Computed values

1. HfTi$_{3}$NbN$_{5}$ [R3m]: SevenNet-l3i5 (machine-learned potential) ΔH$_{f}$ -1.59 eV/atom
2. In$_{2}$CO [Fd$\bar{3}$m]: PBEsol+D3(BJ) (remark: doubtful: it includes the strain energy of another functional's geometry) ΔH$_{f}$ 0.02 eV/atom
3. VTi$_{2}$ZrN$_{4}$ [P2/m]: PET-OMat-S (machine-learned potential) ΔH$_{f}$ -1.55 eV/atom
4. Cs$_{2}$ZrF$_{4}$Br$_{2}$ [P4/mmm]: PET-MAD-S 1.6 (machine-learned potential) ΔH$_{f}$ -2.73 eV/atom
5. W$_{2}$S$_{3}$Se [P3m1]: optB88-vdW ΔH$_{f}$ -0.91 eV/atom
6. VSeNbO$_{6}$ [Ima2]: PBE+U ΔH$_{f}$ -2.17 eV/atom
7. Ga$_{3}$AlO$_{6}$ [R3]: DFT-PBEsol ΔH$_{f}$ -2.21 eV/atom
8. SnGe$_{3}$Se$_{4}$ [Cmmm]: DFT-PBE ΔH$_{f}$ -0.26 eV/atom